tetragonal Pd3Cu2 (P4/mmm); r2SCAN meta-GGA; density 10.90 g/cm³; energy above competing phases 12 meV/atom; cohesive energy 4.10 eV/atom; states at Fermi level 0.88 per eV per atom
trigonal NiZr2Te4 (P-3m1); r2SCAN+rVV10; barrier to sliding 3.21 meV/Å²; barrier to sliding, at the harder gap if there are two 3.21 meV/Å²
tetragonal TiNi6Sb (P4/mmm), (001)-oriented surface; the study of adsorption in HSE06+D4 (starting from r2SCAN's structures); adsorption energy of OH by HSE06+D4 -0.81 eV; adsorption energy of Cl by HSE06+D4 -2.39 eV; adsorption energy of Cl less that of OH by HSE06+D4 -1.57 eV
monoclinic Ge4(CO3)Br6·H2O (P21/m); HSE06 hybrid DFT; calculated band gap 3.55 eV
orthorhombic strontium hafnate (SrHfO3) (Pnma), Si_{i}; r2SCAN meta-GGA (remark: for that concentration alone); binding energy of one added Si atom -6.71 eV
hexagonal HoNbB4 (P6/mmm); r2SCAN meta-GGA (remark: 4f moments left out); magnetic moment 0.00 μB/atom
Ta2Mn3Ir (R-3m), (01-15) surface; r2SCAN meta-GGA; surface energy 2.48 J/m2
zincblende cadmium selenide; DD-RSH-CAM with spin-orbit coupling; calculated band gap 1.88 eV [experiment: band gap 1.7 eV (zincblende, 300 K)]
triclinic Ti7W(CO3)16 (P-1); r2SCAN meta-GGA; volume 11.7 Å³/atom
LaSbS3 (P21/c); r2SCAN+rVV10; magnetic moment 0.00 μB/atom
hexagonal GaTi4N3 (P63/mmc), (10-10)-oriented surface; DFT (PBEsol); work function 3.46 eV
orthorhombic ordered MgTe0.75S0.25 (Pmm2); HSE06+D3; magnetic moment 0.00 μB/atom
double perovskite Ca2FeMoO6; r2SCAN+U; energy of a vacancy of O in a face 3.16 eV
TmPt2Cu (P4/mmm); r2SCAN meta-GGA (remark: 4f levels left out); calculated band gap 0.00 eV
monoclinic Y5Ru2 (C2/c); r2SCAN meta-GGA; volume 26.1 Å³/atom
tetragonal Mg8Zn7PbSi16As32 (I-4), NM calculation; r2SCANh; formation energy -0.33 eV/atom